Simulation summary

CoPtSi4 (space group P4/mmm) (at 6 GPa) was studied in DFT (PBEsol), where its density of states N(E) averaged over approximately EF ± 0.2 eV equals 0.203 states/eV per atom, its isotropically averaged Drude plasma energy equals 5.140 eV, its intraband plasma frequency ωp (E ∥ ab) equals 5.337 eV, its ħω_p,c equals 4.720 eV, its bulk resistivity × MFP, directional mean equals 15.86 10⁻¹⁶ Ω m² and its resistivity–mean free path product in the basal plane equals 15.16 10⁻¹⁶ Ω m².

Co3Si (space group P63/mmc) (-1.2% uniaxial strain along [0001]) was studied in rVV10, where its density of states N(E) averaged over approximately EF ± 0.2 eV equals 1.168 states/eV per atom, its strain energy per atom equals 2.092 meV per atom and its axial stress under uniaxial loading (tensile positive) equals -5.014 GPa.

Within DFT-LDA, HfNb3Zn4 (space group I4/mmm) is found to have a density of states N(E) averaged over approximately EF ± 0.2 eV of 0.594 states/eV per atom.

Within r2SCAN+SOC, Ti5W3 (space group P4/mmm) is found to have a density of states N(E) averaged over approximately EF ± 0.2 eV of 1.508 states/eV per atom.

Within v2-sregTM, TaSnSSe3 (space group P3m1) is found to have a density of states N(E) averaged over approximately EF ± 0.2 eV of 0.534 states/eV per atom.

Within r2SCAN meta-GGA, La3N2S (space group P-3m1) is found to have a density of states N(E) averaged over approximately EF ± 0.2 eV of 0.242 states/eV per atom, an isotropically averaged Drude plasma energy of 3.288 eV, an intraband plasma frequency ωp (E ∥ ab) of 3.880 eV, a ħω_p,c of 1.524 eV, a bulk resistivity × MFP, directional mean of 28.48 10⁻¹⁶ Ω m² and a resistivity–mean free path product in the basal plane of 20.61 10⁻¹⁶ Ω m².

Ir2CuZn5 (space group I4/mmm) was studied in vdW-DF-cx (remark: doubtful: the average over energy may be far from the value at the Fermi level itself, and can even change the other way), where its density of states N(E) averaged over approximately EF ± 0.2 eV equals 0.360 states/eV per atom.

MgRh2Si (space group P4/mmm) was studied in HSE12s, where its density of states N(E) averaged over approximately EF ± 0.2 eV equals 0.300 states/eV per atom and its average vF equals 5.625 10⁵ m/s.

Within r2SCAN meta-GGA, Zr3Zn (space group I4/mmm) is found to have a density of states N(E) averaged over approximately EF ± 0.2 eV of 0.673 states/eV per atom, an average vF of 3.250 10⁵ m/s, an isotropically averaged Drude plasma energy of 3.145 eV, an intraband plasma frequency ωp (E ∥ ab) of 3.259 eV, a ħω_p,c of 2.905 eV and a bulk resistivity × MFP, directional mean of 21.06 10⁻¹⁶ Ω m².

Within DFT (PBEsol), Zn2Sc6O (space group Fm-3m) (on the lattice of Mg2Sc6O) is found to have a density of states N(E) averaged over approximately EF ± 0.2 eV of 0.908 states/eV per atom.

Pd2AgSn (space group P4/mmm) (on the lattice of Au2AgSn) was studied in r2SCAN+rVV10, where its density of states N(E) averaged over approximately EF ± 0.2 eV equals 0.383 states/eV per atom.

Within HSE06 hybrid DFT, Zr2BS MAX phase is found to have a density of states N(E) averaged over approximately EF ± 0.2 eV of 0.339 states/eV per atom.